Simulation summary

3C-SiC (F4̄3m), Ca at the Si position (CaSi) by DD-RSH-CAM → distance between Ca and its nearest neighbor C in the -1 charge state 2.22 Å, displacement of Ca from the lattice site in charge state -1 0.17 Å, distance between Ca and its nearest neighbor C in the -2 charge state 2.21 Å, displacement of Ca from the lattice site in charge state -2 0.01 Å